[DFT (r2SCAN)] Ga5AlN6 in R3, -1.6% isotropic strain within the (0001) plane: m_e* = 0.22 mₑ
[DFT-PBE] Hf2TiSiO8 in I-4m2, under +1.2% shear between [110] and [001]: m_e* = 1.70 mₑ
[DFT-PBEsol] trigonal Cs3Bi2Br9: m_e* = 0.36 mₑ
[DFT-PBEsol] CaFe2O4-type CaCo2O4, +1% strain applied along the [100] axis: m_e* = 1.50 mₑ
[DFT-PBE] LiBiBr4 in C2/m: m_e* = 0.56 mₑ
[DFT-PBEsol] Ag2TaSbO6 in R-3: m_e* = 0.29 mₑ
[DFT (r2SCAN)] BaSrHf2O6 in P4/mmm, under +3.6% shear between [110] and [001]: m_e* = 0.48 mₑ
[mBJ] Y2In3GaN6 in Cm: m_e* = 0.32 mₑ